DFT results

PET-OMat-S (machine-learned potential) gives Li<sub>2</sub>CaI<sub>4</sub> in C2/m, No. 12 (remark: without LO-TO splitting) a highest Γ-point phonon frequency of 296 cm^-1.